Within r²SCAN, the 30° Shockley partial dislocation in gallium antimonide (F-43m) (Burgers vector 1/6⟨112⟩, line along ⟨110⟩, glide plane (111), core structure: glide set, with its core atoms paired along the line, dipole array with cores 21 Å apart) (remark: not checked against measurements) is found to have a most acute bond angle at the gallium core of 87 degrees, a maximum bond angle at the Ga core of 130 degrees, a lowest Voronoi volume change per atom with respect to the bulk, Ga core of -5.2 % and a maximum change in atomic Voronoi volume relative to bulk at the Ga core of 9.8 %.